Compound, Space group, Case, Theory, Remark, Result
Ti5Sb3, No. 193, "Ti-site Sc (Sc(Ti)) (8-fold site), 1 in 20", PBEsol+DMFT, -, largest persistent d-electron local moment in the paramagnet 0.417 Bohr magnetons; largest instantaneous d-shell moment m_inst 1.726 Bohr magnetons
Ti2Rh3 (001) surface, No. 139, 14.9 Å film, HSE06, -, average DOS within approximately ±0.2 eV of the Fermi level 0.439 states/eV per atom
MgAu2Al, No. 139, -, PET-MAD-S 1.6 (machine-learned potential), doubtful, volume 17 Å³ per atom
MgAg2Zn, No. 225, -, r2SCAN+SOC, -, average DOS within approximately ±0.4 eV of the Fermi level 0.264 states/eV per atom
Hg4Mg8Te7SSe4, No. 156, -, r2SCAN, doubtful: it includes the strain energy of another functional's geometry, mixing enthalpy with respect to P3m1 HgMg2S2Se and P3m1 HgMg2Te2Se 0.591 meV atom⁻¹
Ca2Pd6Si, No. 166, "Si-site Ge (Ge(Si)), 1 in 4", r2SCAN, -, average DOS within approximately ±0.4 eV of the Fermi level 0.222 states/eV per atom
BaCuSn, C2/m, "(110) surface, 8.3 Å film", r2SCAN, -, average DOS within approximately ±0.2 eV of the Fermi level 0.691 states/eV per atom
HfTaC2, P4/nmm, "(100) surface, 8.0 Å film", HSE06, doubtful: it includes the strain energy of another functional's geometry, surface formation energy 3.7 J/m^2